Computed values

Crystal & Space group & Method & Result \\
\hline
Fr$_{2}$H$_{6}$Pd & Fm$\bar{3}$m, #225 & r²SCAN & avg. Bader charge (Fr) 0.83 e; avg. Bader charge (Pd) 0.19 e; avg. Bader charge (H) -0.31 e \\
Sc2CoZn & Fm-3m & r²SCAN & ε$_{2}$ at 0.5 eV excluding the intraband (Drude) term 45; ε$_{2}$ at 0.75 eV excluding the intraband (Drude) term 23; ε$_{2}$ at 1 eV excluding the intraband (Drude) term 15; ε$_{2}$ at 1.25 eV excluding the intraband (Drude) term 12; ε$_{2}$ at 1.5 eV excluding the intraband (Drude) term 8.7; ε$_{2}$ at 2 eV excluding the intraband (Drude) term 18 \\
As$_{2}$CaSi & I$\bar{4}$2d, #122 & r2SCAN shifted to the HSE06 gap & calculated absorption onset relative to the band gap 0.82 eV; threshold energy for direct absorption of 10 per micrometer 2.76 eV; direct absorption coefficient at 589 nm 0.00 per μm; ideal solar cell efficiency η (thickness L = 0.5 μm, direct absorption) 8.9 % \\
CsLiBaBr4 & P21/m & r2SCAN+rVV10 & electric field gradient (EFG) V$_{zz}$ at cesium nuclei 3.36 ×10²¹ V/m²; EFG asymmetry parameter η at the Cs site 0.90; magnitude of e²qQ/h at the Cs site 0.278 MHz; maximum cesium nuclear quadrupole resonance (NQR) frequency 0.054 MHz; electric field gradient (EFG) V$_{zz}$ at lithium nuclei -0.036 ×10²¹ V/m²; EFG asymmetry parameter η at the Li site 0.89 \\
B$_{3}$GeTa$_{4}$ & P6$_{3}$/mmc, #194 & r²SCAN & Fermi-level density of states g(E$_{F}$) in the presence of SOC 0.31 per eV per atom \\
HSiTe & C2/m, #12 & r2SCAN+rVV10 & average QTAIM atomic volume of Si 14.8 Å^3; average QTAIM atomic volume of H 13.5 Å^3; average QTAIM atomic volume of Te 48.5 Å^3 \\
Cs2BiCuBr6 & Fm-3m & r2SCAN+rVV10 & calculated direct band gap 1.76 eV; calculated E$_{g}$ (with SOC) 0.71 eV \\
LiBa2Fe2N3 & C2/c & r²SCAN & K$_{0}$ 69 GPa \\
Ba$_{4}$GaO$_{8}$Sb & Cmmm, #65 & r2SCAN shifted to the HSE06 gap & zero-frequency electronic refractive index 1.95; high-frequency dielectric constant 3.82; real part of the complex refractive index at 589 nm 1.99; optical birefringence (λ → ∞) 0.028; optical anisotropy Δn (589 nm) 0.031; V-number 37 \\
AlMg$_{2}$Rh$_{4}$Sn & P4/mmm, #123 & r²SCAN & electric field gradient (EFG) V$_{zz}$ at rhodium nuclei -1.22 ×10²¹ V/m²; EFG asymmetry parameter η at the Rh site 0.45; electric field gradient (EFG) V$_{zz}$ at aluminum nuclei -0.10 ×10²¹ V/m²; EFG asymmetry parameter η at the Al site 0.00; magnitude of e²qQ/h at the Al site 0.351 MHz; maximum aluminum nuclear quadrupole resonance (NQR) frequency 0.105 MHz \\
AgCd$_{2}$CoF$_{8}$ & Cmmm, #65 & r2SCAN+U & Ag 4d contribution to N(E$_{F}$) in states per eV per Ag atom 0.42; Cd 4d contribution to N(E$_{F}$) in states per eV per Cd atom 0.003; Co 3d contribution to N(E$_{F}$) in states per eV per Co atom 0.51; F 2p contribution to N(E$_{F}$) in states per eV per F atom 0.035 \\
CrMg$_{4}$Rh$_{5}$ & P4/mmm, #123 & r²SCAN & Cr 3d contribution to N(E$_{F}$) in states per eV per Cr atom 0.87; Rh 4d contribution to N(E$_{F}$) in states per eV per Rh atom 0.62 \\
Gd$_{5}$O$_{12}$Ru$_{2}$ & C2/m, #12 & r²SCAN & electron effective mass 8.30 m_e \\
Sr2Ni7P4 & Pmn21 & r²SCAN & formation energy -0.7 eV/atom \\
CI$_{2}$N$_{2}$Sr$_{2}$ & C2/m, #12 & r2SCAN+rVV10 & energy above the convex hull 0.0 meV atom⁻¹; cohesive energy (E$_{coh}$) 4.86 eV/atom; density ρ 4.06 g/cm³; ΔH$_{f}$ (incl. SOC) -1.412 eV/atom \\
CuHf$_{2}$Pd & P4/mmm, #123 & r²SCAN & width of the hyperbolic frequency range 0.00 eV; average interband ε₂ between 800 and 2500 nm 47 \\